Crystal & System & Theory & Result \\
\hline
RuCpEt(CO)2 adsorbed on bare Co(0001) & coverage 0.68 × 10¹⁴ cm⁻², molecular state & rev-vdW-DF2 & shortest bond length between an C atom of the adsorbate and an Co atom of the surface 1.83 Å \\
CH3CN adsorbate on the Al/Co-terminated CoAl(110) facet & - & rev-vdW-DF2 & closest C(ads)–Co(surf) contact 2.04 Å; closest C(ads)–Al(surf) contact 2.22 Å; closest N(ads)–Al(surf) contact 1.86 Å; closest N(ads)–Co(surf) contact 1.99 Å; C–H bond length in the adsorbate 1.10 Å; C-C bond length of the adsorbed species 1.50 Å \\